GGA-PBE run on Cs2ClBr [R-3m] finished: formation enthalpy = -1.95 eV atom⁻¹
GGA-PBEsol run on PbSnSSe [R3m] (remark: without LO-TO splitting) finished: top zone-centre optical mode = 185 cm-1
GGA-PBEsol run on ordered W0.5Mo0.5(0 1 0) surface [No. 67], 4.4 Å thick film finished: work function Φ = 4.57 eV
GGA-PBEsol run on Al1 In2 O6 Sc1 [No. 146] finished: theoretical band gap = 2.55 eV
GGA-PBE run on Nb1 Si4 Ti1(0 1 0) surface [No. 38], 5.3 Å thick film finished: work function Φ = 4.71 eV
GGA-PBEsol run on YRe2SiC [Cmcm] finished: electronic density of states near the Fermi level (within about 0.4 eV) = 0.481 states/eV per atom
r2SCAN meta-GGA run on HfO2 [P42/nmc], (100) surface, 7.1 Å film finished: valence band maximum below the vacuum level = 6.12 eV
DFT-LDA run on Mo2GaC MAX phase, neutral vacant Ga site (VGa), supercell size: 32 atoms finished: electronic density of states near the Fermi level (within about 0.4 eV) = 0.579 states/eV per atom
DFT-LDA run on AlB2-type VB2 [No. 191], C replacing B (C_B), 1/16 substitution finished: electronic density of states near the Fermi level (within about 0.4 eV) = 0.428 states/eV per atom
GGA-PBE run on CdZn5O6 [P3m1], neutral Zn vacancy (site 3 of 5), 36-atom cell finished: mean outward relaxation of the nearest neighbours around the defect = 0.305 angstrom, displacement d_max of the most displaced host atom = 0.366 angstrom
revPBE run on hcp Cu(0001) surface, 8.2 Å thick film finished: specific surface energy = 1.16 J/m²; vs expt.: Cu (phase not stated): mean surface energy 1.72 J/m² (at the melting point)
optB86b-vdW run on B4 Fe2 Mo1(0 0 1) surface [No. 71], 12.5 Å thick film finished: magnetic moment per atom = 0.31 μ_B/atom
r2SCAN meta-GGA run on ordered Ge0.5Si0.5O2(0 1 0) surface [No. 14], 8.7 Å thick film finished: specific surface energy = 1.23 J/m²
GGA-PBE run on Ir2 Ni1 Ru1 Si8 [No. 10] finished: D_calc = 7.106 g/cc, average nearest-neighbor distance = 2.399 angstrom, unit-cell edge length a = 6.900 angstrom, cell length b = 3.974 angstrom, lattice parameter c = 6.949 angstrom, interaxial angle β in the conventional cell = 109.4 deg
MACE-MPA-0 (machine-learned potential) run on Co1 Fe1 [No. 65], neutral Fe on the Co site (FeCo), in the cobalt-rich limit, using a cell of 32 atoms finished: E_f = -0.02 eV
MACE-MPA-0+D3(BJ) (machine-learned potential) run on Ga1 In5 P6 [No. 6] finished: formation enthalpy = -0.20 eV atom⁻¹
GGA-PBE run on Pd1 Se1 Te1 [No. 156], S replacing Te (STe), 1/9 substitution finished: electronic density of states near the Fermi level (within about 0.4 eV) = 0.406 states/eV per atom
r2SCAN meta-GGA run on ordered BaZr0.5Ti0.5O3 [No. 225], Hf replacing Zr (HfZr), 1/4 substitution (remark: doubtful) finished: substitution energy = -0.46 eV
r2SCAN meta-GGA run on hcp Y [P63/mmc], (10-10) surface, 12.5 Å film finished: electronic density of states near the Fermi level (within about 0.2 eV) = 1.645 states/eV per atom
GGA-PBE run on Ga2GeSiO7 [Cm], (010) surface, 8.1 Å film finished: average nearest-neighbor distance = 1.748 angstrom, separation of the film's two opposite outermost atomic planes = 7.145 angstrom, separation of the closest pair of atoms = 1.604 angstrom
DFT-LDA run on cubic V4GaS8(0 0 1) surface, 14.4 Å thick film finished: magnetic moment per atom = 0.09 μ_B/atom
r2SCAN meta-GGA run on NiPt, (100) film, about 9 Å thick ({111} on the underlying cubic axes), with Ru for the outermost Pt finished: magnetic moment per atom = 1.02 μ_B/atom
r2SCAN+SOC run on Se6 Ta1 Ti2, P replacing Se (PSe) (next to 3 Ti) in a sheet, 8.33% P doping finished: electronic density of states near the Fermi level (within about 0.4 eV) = 0.357 states/eV per atom
PBEsol+D3(BJ) run on Sb2S3 [R-3m], sheet, 3 layers finished: electron affinity (EA) = 5.24 eV
r2SCAN+rVV10 run on Al2Ge2O7 [C2/c], (001) surface, 4.6 Å film finished: valence band maximum below the vacuum level = 6.96 eV
r2SCAN meta-GGA run on ordered Ta1.5Nb0.5O5 [No. 38], As replacing O (AsO) (site 3 of 6), 1/20 substitution (remark: doubtful: it includes the strain energy of another functional's geometry) finished: substitution energy = 5.79 eV
GGA-PBEsol run on Ga2 Mg1 Sc2(1 0 0) surface [No. 127], 7.2 Å thick film finished: specific surface energy = 1.57 J/m²
LDA (VWN) run on CdI2-type FeI2, ultrathin sheet, 1 ML (remark: not the ground state) finished: electronic density of states near the Fermi level (within about 0.2 eV) = 1.271 states/eV per atom, spin polarization P close to the Fermi level = -97.66 %, highest spin magnetic moment among all atomic sites = 3.395 Bohr magnetons
rev-vdW-DF2 run on ordered Sn0.5Ge0.5Se0.5S0.5, ultrathin sheet finished: average nearest-neighbor distance = 2.562 angstrom, out-of-plane distance between the outermost atoms = 8.477 angstrom, unit-cell edge length a = 3.928 angstrom, cell length b = 4.483 angstrom, mean separation ⟨d⟩ between selenium and its 3 closest neighbors = 2.711 angstrom, mean separation ⟨d⟩ between sulfur and its 3 closest neighbors = 2.561 angstrom
GGA-PBEsol run on Al6 Ta1 Ti1 [No. 123], Nb replacing Ta (NbTa), 1/4 substitution finished: electronic density of states near the Fermi level (within about 0.4 eV) = 0.315 states/eV per atom
DFT-LDA run on C1 Hf1 O1 Zr1 [No. 160], neutral Zr on the Hf site (ZrHf), supercell size: 28 atoms finished: electronic density of states near the Fermi level (within about 0.4 eV) = 0.291 states/eV per atom
optB86b-vdW run on Ni1 P1 S1 Se2, ultrathin sheet (remark: not the ground state) finished: work function Φ = 5.17 eV